First-principles data

Within optB88-vdW//r2SCAN+rVV10, an inhibitor layer of p-toluidine (bound by toluidine → C7H8N* + ½ H2) on bare (111) face of copper (surface cell area 1.48 nm²) (remark: r2SCAN+rVV10 missed its lab check on layers' densities and losses) is found to have an incremental reaction energy per molecule from 4 to 4.7 molecules per nm² of -0.06 eV.